crystal  symmetry  case  theory  remark  result
SrSi0.875Ge0.125O3  C2/c  random solid solution  r2SCAN  -  E_form -3.17 eV/atom
Tl2CeP2S7 (001)  P21/c  S termination above S and Tl  r2SCAN+rVV10  -  surface energy per unit area 0.51 J/m2
yttrium iron boride (YFe2B2)  I4/mmm  B–Fe antisite pair, charge: 0  r2SCAN  -  close anti-site pair energy 3.05 eV
Y-Ru-Rh compound Y6RuRh5  Cmmm  (100) face, Y6RuRh5 termination above Y6RuRh5  r2SCAN  -  direction-averaged surface stress (tensile positive) 2.2 N/m
yttrium hafnium nitride (Y2Hf2N3)  C2/m  (100) face, a half layer of N termination above Y  r2SCAN  -  direction-averaged surface stress (tensile positive) -0.9 N/m
spinel CuZr2S4 (100)  -  Cu termination above Zr2S4 and, on the other side, Zr2S4 termination above Cu  r2SCAN  -  average surface energy 0.67 J/m2; half the trace of the mean surface stress tensor (tensile positive) 0.1 N/m
potassium zinc phosphide (KZn4P3)  R-3m  P-site O (O_P), growth environment most conducive to this defect, lattice site 6c (0, 0, 0.27)  r2SCAN with HSE06 band edges  -  formation energy at the VBM for charge state +1 1.15 eV; formation energy at the VBM for charge state -1 3.18 eV
Sc5Ir4Ag  P4/mmm  (100) surface, ending in 4 Ir (out of Ir4Ag) over 5 Sc and, on the other side, ending in Ag (out of Ir4Ag) over 5 Sc  r2SCAN  -  average surface energy 2.26 J/m2; half the trace of the mean surface stress tensor (tensile positive) 0.8 N/m
Y2(CN2)3 (yttrium carbodiimide)  C2/m  (100) face, N termination above C, from the bulk band edges  HSE06  -  ionization potential (IP) 6.30 eV
3R-CuRhO2 (01-12)  -  O termination above CuRh, from the bulk band edges  HSE06  -  electron affinity 3.36 eV
NdSF  P4/nmm  interstitial H, in the growth that favours it most  r2SCAN with HSE06 band edges  -  defect formation enthalpy with the Fermi energy at midgap 1.16 eV
zinc-blende aluminum arsenide  -  Be–vacancy complex (Be_Al–V_Al)  HSE06  Be_Al–v_Al can rearrange into a lower defect; shallow levels aren't counted  lowest charge at which the defect is stable -4 e
CdC10N2H8I2  Cmmm  (010) surface, ending in H2I over 2 H  r2SCAN+rVV10  -  surface energy per unit area 0.12 J/m2
alpha-GeSe  Pnma, no. 62  Nd substitutional on Ge  HSE06  4f levels left out  charge-state transition level (+1/0) referenced to the VBM 1.36 eV; charge-state transition level (+1/0) under the CBM 0.00 eV
CdS (cadmium sulphide)  P63mc  S-on-Cd antisite defect (S_Cd), Wyckoff site 2b, x = 1/3, y = 2/3, z = 0.25  HSE06  -  charge-state transition level (-1/-2) referenced to the VBM 2.01 eV; charge-state transition level (-1/-2) under the CBM 0.18 eV
rutile titanium dioxide  P42/mnm  vacancy–vacancy complex (V_O–V_Ti)  HSE06  sensitive to the host's soft mode  pair binding energy (isolated defects minus complex) for Fermi level in the middle of the gap 0.98 eV; pair binding energy (isolated defects minus complex) for Fermi level at the host's own trapped electron's level 0.60 eV